First-principles data

## TiNb3 in P4/mmm
PBEsol results
incompressibility: 161 GPa

## ZrIn3N4 in Pm-3m
PBEsol results
incompressibility: 183 GPa

## Hf₃NbC₄ in Pm3̄m
PET-OMAD-S (machine-learned potential) results
incompressibility: 248 GPa

## TiAlN₂ in P4̄m2
MACE-MPA-0 (machine-learned potential) results
incompressibility: 183 GPa